Simulation summary

DFT-PBEsol run on MoWSi4(100) slab (C2/m), slab thickness = 11.7 Å finished: mean distance to the nearest neighbour = 2.548 Å, distance between the film's outermost nuclei = 10.23 Å, shortest distance between two atoms = 2.509 Å
DFT-PBEsol run on FeSi-type CrSi(001) slab, slab thickness = 9.1 Å (remark: doubtful) finished: mean distance to the nearest neighbour = 2.306 Å, distance between the film's outermost nuclei = 7.694 Å, shortest distance between two atoms = 2.217 Å
DFT-PBE run on AlTa(11-20) slab (P-6m2), slab thickness = 8.8 Å finished: mean distance to the nearest neighbour = 2.780 Å, distance between the film's outermost nuclei = 7.046 Å, shortest distance between two atoms = 2.745 Å
DFT-PBEsol run on orthorhombic HfSrO3(100) slab (Pnma), slab thickness = 8.6 Å finished: mean distance to the nearest neighbour = 2.097 Å, distance between the film's outermost nuclei = 7.595 Å, shortest distance between two atoms = 1.921 Å
DFT-PBEsol run on PtPdRb4C4(010) slab (C2/m), slab thickness = 10.7 Å finished: mean distance to the nearest neighbour = 2.076 Å, distance between the film's outermost nuclei = 8.142 Å, shortest distance between two atoms = 1.271 Å
DFT-PBE run on Ti2PtPdSi2 (Pmn21), (100) surface, 7.6 Å film finished: mean distance to the nearest neighbour = 2.466 Å, distance between the film's outermost nuclei = 6.068 Å, shortest distance between two atoms = 2.360 Å
DFT-PBE run on GaAuSTe(11-20) slab (R3m), slab thickness = 6.4 Å finished: mean distance to the nearest neighbour = 2.386 Å, distance between the film's outermost nuclei = 4.770 Å, shortest distance between two atoms = 2.251 Å
DFT-PBEsol run on CoRh(11-20) slab (R-3m), slab thickness = 5.2 Å finished: mean distance to the nearest neighbour = 2.447 Å, distance between the film's outermost nuclei = 3.831 Å, shortest distance between two atoms = 2.413 Å
DFT-PBE run on RhBi, (10-10) film, about 7 Å thick, with Mg for the outermost Bi finished: mean distance to the nearest neighbour = 2.678 Å, height between the outermost atoms = 5.050 Å, distance from a replaced site to the nearest atom of the rest of the film = 2.666 Å
DFT-PBE run on wurtzite ZnTe(11-20) slab, slab thickness = 4.4 Å finished: mean distance to the nearest neighbour = 2.593 Å, distance between the film's outermost nuclei = 2.589 Å, shortest distance between two atoms = 2.593 Å
r²SCAN+D3(BJ) run on tolbachite (CuCl2) (C2/m), free-standing 2D crystal, 2L finished: mean distance to the nearest neighbour = 2.278 Å, height between the outermost atoms = 8.476 Å, mean spacing of the layers = 5.748 Å
PBE+D3(BJ) run on Sb2OTe2 (C2/m), free-standing 2D crystal, layer count 1 finished: mean distance to the nearest neighbour = 2.496 Å, height between the outermost atoms = 4.181 Å, lattice constant a = 4.260 Å, lattice constant b = 11.06 Å
DFT-PBE run on YLa(11-20) slab (R3m), slab thickness = 7.4 Å finished: mean distance to the nearest neighbour = 3.501 Å, distance between the film's outermost nuclei = 5.678 Å, shortest distance between two atoms = 3.414 Å
DFT-PBE run on VOTe (Cmmm), (100) surface, 12.8 Å film finished: mean distance to the nearest neighbour = 2.124 Å, distance between the film's outermost nuclei = 11.86 Å, shortest distance between two atoms = 1.753 Å
DFT (LDA) run on Zn5S3Se2(11-20) slab (R3m), slab thickness = 7.6 Å finished: mean distance to the nearest neighbour = 2.278 Å, distance between the film's outermost nuclei = 6.420 Å, shortest distance between two atoms = 2.213 Å
DFT-r2SCAN run on CoNiB2(001) slab (P21/m), slab thickness = 10.7 Å finished: mean distance to the nearest neighbour = 1.918 Å, distance between the film's outermost nuclei = 9.521 Å, shortest distance between two atoms = 1.775 Å
DFT-PBE run on Pb2TiBeCa(100) slab (P4/nmm), slab thickness = 6.7 Å finished: mean distance to the nearest neighbour = 2.727 Å, distance between the film's outermost nuclei = 5.252 Å, shortest distance between two atoms = 2.518 Å
DFT-PBE run on BaNi2P2 (I4/mmm), (101) surface, 7.5 Å film finished: mean distance to the nearest neighbour = 2.423 Å, distance between the film's outermost nuclei = 6.303 Å, shortest distance between two atoms = 2.179 Å
DFT-PBE run on CrTi2Si6(001) slab (C222), slab thickness = 12.9 Å (remark: doubtful) finished: mean distance to the nearest neighbour = 2.502 Å, distance between the film's outermost nuclei = 10.87 Å, shortest distance between two atoms = 2.478 Å
DFT (LDA) run on NbSiC2 (P63mc), (10-10) surface, 13.7 Å film finished: mean distance to the nearest neighbour = 1.911 Å, distance between the film's outermost nuclei = 13.29 Å, shortest distance between two atoms = 1.794 Å
DFT-PBE run on L10 FeNi(110) slab, slab thickness = 8.9 Å finished: mean distance to the nearest neighbour = 2.480 Å, distance between the film's outermost nuclei = 7.075 Å, shortest distance between two atoms = 2.464 Å
PBE+D3(BJ) run on Ga2TeSe (P-3m1), free-standing 2D crystal, 2L finished: mean distance to the nearest neighbour = 2.513 Å, height between the outermost atoms = 12.94 Å, mean spacing of the layers = 7.914 Å
DFT-PBEsol run on LiNa2N3O6(010) slab (Imm2), slab thickness = 5.1 Å finished: mean distance to the nearest neighbour = 1.527 Å, distance between the film's outermost nuclei = 3.276 Å, shortest distance between two atoms = 1.260 Å
DFT-PBE run on m-ZrLi2O3(010) slab, slab thickness = 4.5 Å finished: mean distance to the nearest neighbour = 2.038 Å, distance between the film's outermost nuclei = 3.247 Å, shortest distance between two atoms = 1.967 Å
DFT-PBE run on NbVO4(100) slab (Imm2), slab thickness = 8.0 Å finished: mean distance to the nearest neighbour = 1.854 Å, distance between the film's outermost nuclei = 6.371 Å, shortest distance between two atoms = 1.803 Å
DFT-PBE run on Sc3Y2N5(010) slab (Immm), slab thickness = 9.4 Å finished: mean distance to the nearest neighbour = 2.242 Å, distance between the film's outermost nuclei = 7.186 Å, shortest distance between two atoms = 2.171 Å
DFT-PBEsol run on GeSiO4(110) slab (I41md), slab thickness = 4.3 Å finished: mean distance to the nearest neighbour = 1.752 Å, distance between the film's outermost nuclei = 4.028 Å, shortest distance between two atoms = 1.712 Å
DFT-PBEsol run on ZnCuAgPt, (110)-cut slab, ca. 9 Å thick, in the ordered crystal's own setting, outermost Ag sites occupied by Cd finished: mean distance to the nearest neighbour = 2.592 Å, height between the outermost atoms = 7.421 Å, distance from a replaced site to the nearest atom of the rest of the film = 2.744 Å
DFT-PBEsol run on Ga3PAs2 (Imm2), (100) surface, 3.9 Å film finished: mean distance to the nearest neighbour = 2.336 Å, distance between the film's outermost nuclei = 2.575 Å, shortest distance between two atoms = 2.287 Å
DFT-r2SCAN run on PbS (P63mc), (11-20) surface, 4.1 Å film finished: mean distance to the nearest neighbour = 2.677 Å, distance between the film's outermost nuclei = 1.944 Å, shortest distance between two atoms = 2.677 Å
DFT-PBE run on Sn4S5TeSe2, sheet finished: mean distance to the nearest neighbour = 2.649 Å, height between the outermost atoms = 3.624 Å, lattice constant a = 3.772 Å, lattice constant b = 13.14 Å, mean distance from Se to its 3 nearest neighbours = 2.721 Å, mean distance from Te to its 3 nearest neighbours = 2.935 Å
DFT-PBEsol run on AlGaSb2(11-20) slab (R3m), slab thickness = 4.3 Å finished: mean distance to the nearest neighbour = 2.613 Å, distance between the film's outermost nuclei = 2.788 Å, shortest distance between two atoms = 2.601 Å